- Si0.5Ge0.5(100), with OH on each dimer's Si and H on its Ge, on alternate sides of the row, etch step (*Ge)2(*GeH)Si(OH) + H2O(g) → (*Ge)(*GeH)Si(OH)2 + *GeH (H2O breaking the Si-Ge back bond), at the Si that starts bonded to O at 1.66, Ge at 2.38, Ge at 2.39 and Ge at 2.46 Å, whose 2.39 Å bond breaks, 1.22 nm² cell: r2SCAN+rVV10 (remark: one random arrangement of the alloy) r(Si–O) (newly formed bond, product) 1.65 Å, r(Ge–H) (newly formed bond, product) 1.54 Å
- hydroxylated monoclinic HfO2(-111), with 2.3 terminal OH and 2.3 bridging OH per nm², reaction O-H* + SiH2Me2 → O-SiHMe2* + H2 (first ligand exchange), 1.31 nm² cell: r2SCAN+rVV10 (remark: other bonds change too) product bond length r(Si–O) for the newly formed bond 1.66 Å
- α-cristobalite SiO2(101) with 4.9 single silanols per nm², reaction O-SiI3* + H2O → O-SiI2(OH)* + HI (co-reactant's ligand exchange; following O-H* + SiI4 → O-SiI3* + HI; the grafted Si is bonded to one O of the surface), 1.63 nm² cell: r2SCAN+rVV10 product bond length r(Si–O) for the newly formed bond 1.62 Å, product bond length r(H–O) for the newly formed bond 0.97 Å